At the r2SCAN+rVV10 level, the reaction Co(iPr-amd)2 → C16H33CoN4* + H* (by C-H scission; Co(iPr-amd)2 = bis(N,N'-diisopropylacetamidinato)cobalt) on clean Ru(0001) surface (1.57 nm² cell) (remark: not checked against measurements) shows a reaction energy from the separated reactants to the adsorbed products, with the surface annealed of -4.62 eV. According to optB88-vdW//r2SCAN+rVV10, the reaction [C4H9S]* + Hf(NMe2)4 → NMe2* + [C4H9S]Hf(NMe2)3 (Hf(NMe2)4 = tetrakis(dimethylamido)hafnium) at a full inhibitor layer of butanethiol (bound by BuSH → C4H9S* + H*; 4.4 per nm²), less one molecule per cell, on bare NiSi(010), in the setting Pnma, whose b is the shortest axis (1.13 nm² cell) (remark: not checked against measurements; other bonds change too; the reference layer relaxed to a lower form; the slab has a lower form) has a ΔE, separated reactants → adsorbed products of -1.01 eV and a reaction energy between isolated reactants and isolated products of 0.44 eV. At the r2SCAN+rVV10 level, the reaction O-[C6H12BO2]* + MoCl5 → O-MoCl4* + [C6H12BO2]Cl at a full inhibitor layer of pinacolborane (bound by HBpin + H* → BC6H12O2* + H2; 2.7 per nm²), less one molecule per cell, on amorphous Al2O3 with 7.2 OH/nm² (1.11 nm² cell) (remark: not checked against measurements; one patch of a glass that a learned potential made; the slab has a lower form) shows a ΔE, separated reactants → adsorbed products of -0.68 eV and a reaction energy between isolated reactants and isolated products of -0.09 eV. According to HSE06-D3(BJ)//r2SCAN+rVV10, the reaction Mo(NMe2)3* + H2 → MoH(NMe2)2* + HNMe2 on amorphous TiO2 at a coverage of 4.1 OH/nm² after conversion of one O-H* site to O-Mo(NMe₂)₃* by Mo(NMe₂)₄ with release of HNMe₂ (1.46 nm² cell) (remark: not checked against measurements; its electronic state is in doubt; one patch of a glass that a learned potential made; the precursor's own reaction is doubtful) has a reaction energy between isolated reactants and isolated products of 1.40 eV and a by-product desorption energy of 1.61 eV. According to HSE06-D3(BJ)//r2SCAN+rVV10, the reaction C2H5O* + H2O → EtOH + OH* at a full inhibitor layer of ethanol (bound by EtOH + OH* → C2H5O* + H2O; 5.6 per nm²) on Cu2O(100) with 5.6 bridging OH per 100 Å² (model for the native oxide on copper) (1.43 nm² cell) (remark: r2SCAN+rVV10 missed its lab check on layers' densities and losses; the gaseous product is hardly bound there) has a ΔE, separated reactants → adsorbed products of 0.35 eV. According to rev-vdW-DF2//r2SCAN+rVV10, the reaction [C5H5N]* + Ru(tmm)(CO)3 → [C5H5N]Ru(tmm)(CO)2* + CO (Ru(tmm)(CO)3 = tricarbonyl(trimethylenemethane)ruthenium) at a full inhibitor layer of pyridine (bound by pyridine → C5H4N* + H*; 2.0 per nm²) on model native oxide of Mo: a-MoO3, 4.1 OH nm⁻² (1.46 nm² cell) (remark: not checked against measurements; one patch of a glass that a learned potential made) has a reaction energy between isolated reactants and isolated products of 1.44 eV. According to rev-vdW-DF2//r2SCAN+rVV10, the reaction HfCl4 → HfCl3* + Cl* at a full inhibitor layer of (dimethylamino)trimethylsilane (bound by SiMe3(NMe2) → SiC3H9* + C2H6N*; 1.2 per nm²) on W(110)-(2×1)-O (0.5 ML, threefold hollow sites) (1.70 nm² cell) (remark: not checked against measurements) has a ΔE, separated reactants → adsorbed products of -1.16 eV. At the optB88-vdW//r2SCAN+rVV10 level, the reaction C5H13O2Si* + H* → C3H8 + C2H6O2Si* at a full inhibitor layer of trimethoxy(propyl)silane (bound by Si(nPr)(OMe)3 + H* → SiC5H13O2* + CH4O; 2.0 per nm²) on amorphous WO3 with 4.1 OH per nm² (a model of tungsten's native oxide) (1.46 nm² cell) (remark: r2SCAN+rVV10 missed its lab check on layers' densities and losses; a structure isn't fully relaxed; one patch of a glass that a learned potential made) shows a reaction energy after desorption of the gaseous product of 1.87 eV and a by-product desorption energy of 0.31 eV. According to optB88-vdW//r2SCAN+rVV10, the reaction Ru(dmbd)(CO)3 → RuC9H10O3* (in which its C bonds to the surface's O; Ru(dmbd)(CO)3 = tricarbonyl(2,3-dimethylbutadiene)ruthenium) on amorphous InGaZnO4 with 6.9 OH/nm² (1.16 nm² cell) (remark: not checked against measurements; one patch of a glass that a learned potential made; the slab has a lower form) has a ΔE, separated reactants → adsorbed products of -0.64 eV. At the optB88-vdW//r2SCAN+rVV10 level, the reaction O-[C3H9Si]* + Hf(NMe2)4 → O-Hf(NMe2)3* + [C3H9Si]NMe2 (Hf(NMe2)4 = tetrakis(dimethylamido)hafnium) at a full inhibitor layer of (dimethylamino)trimethylsilane (bound by SiMe3(NMe2) + H* → SiC3H9* + C2H7N; 2.5 per nm²), less one molecule per cell, on a-Si2N2O (NH2: 1.7 nm⁻², OH: 3.4 nm⁻², NH: 3.4 nm⁻²) (1.18 nm² cell) (remark: not checked against measurements; its edge-sharing tetrahedra may be unusually reactive; one patch of a glass that a learned potential made; the slab has a lower form) shows a ΔE, separated reactants → adsorbed products of -0.45 eV and a reaction energy between isolated reactants and isolated products of -0.72 eV. According to HSE06-D3(BJ)//r2SCAN+rVV10, the reaction Ge-H* + SiHCl3 → Ge-SiHCl2* + HCl on H-terminated Ge(100)-(2×1), one H per surface dimer atom (1.28 nm² cell) (remark: not checked against measurements) has a ΔE, separated reactants → adsorbed products of -0.05 eV, a reaction energy between isolated reactants and isolated products of 0.19 eV and a by-product desorption energy of 0.24 eV. According to rev-vdW-DF2//r2SCAN+rVV10, the reaction MoCl5 → MoCl4* + Cl* at a full inhibitor layer of butanethiol (bound by BuSH → C4H9S* + ½ H2; 6.5 per nm²), less one molecule per cell, on bare NiAl(110) (0.92 nm² cell) (remark: not checked against measurements; the inhibitors move aside, over an unknown barrier; the reference layer relaxed to a lower form) has a ΔE, separated reactants → adsorbed products of -0.47 eV. According to optB88-vdW//r2SCAN+rVV10, the reaction O-H* + Hf(NMe2)4 → O-Hf(NMe2)3* + HNMe2 (Hf(NMe2)4 = tetrakis(dimethylamido)hafnium) at a full inhibitor layer of 1-octanethiol (bound by OctSH + OH* → C8H17S* + H2O; 4.2 per nm²), less one molecule per cell, on amorphous HfO2 with 6.7 OH/nm² (1.19 nm² cell) (remark: not checked against measurements; a surface atom is drawn up, over an unknown barrier; one patch of a glass that a learned potential made) has a ΔE, separated reactants → adsorbed products of 0.02 eV. At the r2SCAN+rVV10 level, the reaction Ru(chd)(CO)3 → Ru(chd)(CO)2* + CO* (Ru(chd)(CO)3 = tricarbonyl(1,3-cyclohexadiene)ruthenium) at a full inhibitor layer of aniline (bound by aniline → C6H6N* + ½ H2; 4.5 per nm²), less one molecule per cell, on bare TiN(100) (1.78 nm² cell) (remark: not checked against measurements) shows a ΔE, separated reactants → adsorbed products of 0.05 eV. According to optB88-vdW//r2SCAN+rVV10, the reaction C6H17N2Si* → CH2* + C5H15N2Si* at a full inhibitor layer of bis(dimethylamino)dimethylsilane (bound by SiMe2(NMe2)2 → SiC6H17N2* + ½ H2; 2.0 per nm²) on clean Mo(110) surface (1.54 nm² cell) (remark: r2SCAN+rVV10 missed its lab check on layers' densities and losses; the products may lie far above their lowest places) has a ΔE_r (products adsorbed on the surface) of -0.18 eV. According to r2SCAN+rVV10, the reaction Si-H* + Hf(NEtMe)4 → Si-Hf(NEtMe)3* + HNEtMe (Hf(NEtMe)4 = tetrakis(ethylmethylamido)hafnium) on α-cristobalite SiO2(101) with 4.9 Si-H per nm² (1.63 nm² cell) (remark: not checked against measurements) has a ΔE, separated reactants → adsorbed products of 0.17 eV, a reaction energy between isolated reactants and isolated products of 0.52 eV and a by-product desorption energy of 0.34 eV.